Computed values

[r2SCAN] silicon carbide (SiC) (P6_3mc, No. 186), substitutional Nb on the Si site at the C core of the basal 90° Shockley partial dislocation, 4H polytype, Burgers vector 1/3⟨1-100⟩, line along ⟨11-20⟩, glide plane (0001), core structure: glide set, with the single-period reconstruction, one defect per 12.3 Å of line: d_min(Nb–X) in bulk, X = any neighboring atom, charge state +1 = 2.02 Å, Löwdin charge of Nb in the bulk, charge state +1 = 1.23 e